Computed values

*CH3OH → *CH3O + *H on Mo(321) predosed with iodine to 6.3 atoms nm⁻², 1.11 nm² cell; rev-vdW-DF2 (remark: this method missed its lab check on clean surfaces' barriers; the layer rearranges into a higher form than its reference, and a lower one may exist; any barrier to entering the layer is left out); energy of the transition state relative to the gas-phase reactant -0.31 eV
reaction Ru(cymene)(chd)* → Ru(chd)* + cymene* on Ru(10-15) precovered with 5.9 CO per nm², 1.69 nm² cell, chd: 1,3-cyclohexadiene, cymene: p-cymene; RPBE//rev-vdW-DF2 (remark: the barrier may be too high, as the path starts above the reactants' lowest state; any barrier to entering the layer is left out; only an estimate, as no saddle converged); energy of the transition state relative to the gas-phase reactant 2.80 eV